Within PBEsol on HSE06 geometries, substitutional Ga on the Al site neighboring substitutional Hf on the Al site in α-Al$_2$O$_3$ (charge 0, spin 1/2, about C3 symmetry, nucleus: Al with 6 O at 1.80 to 2.00 Å, 2.91 Å from the atom with the most spin, mean of 3 alike) (remark: this charge is never the stable one) is found to have a quadrupole coupling eQVzz/h of ²⁷Al of -4.05 MHz and a net spin on the atom (in its Voronoi cell) of 0.000 electrons.
Within PBEsol on HSE06 geometries, substitutional Mg on the Al site neighboring an Al vacancy defect in wurtzite AlN (space group P6$_3$mc) (charge 0, spin 1, about Cs symmetry, nucleus: Al with 4 N at 1.87 to 1.88 Å, 3.81 Å from the atom with the most spin, mean of 2 alike) (remark: the ground state is unsure; may be spin-contaminated) is found to have a quadrupole coupling eQVzz/h of ²⁷Al of 2.95 MHz and a net spin on the atom (in its Voronoi cell) of 0.002 electrons.